First-principles data

Task: estimate the PBE result for the (11-20) surface of InBP2 (R3m) (7.3 Å film).
Answer: electron affinity 4.28 eV

Q: What does HSE06 give for a 2H-zinc sulfide(112̄0) slab (7.6 Å thick)?
A: The electron affinity is 2.93 eV.
When ZnS (cubic, F-43m) is measured, the electron affinity is 3.9 eV (298 K).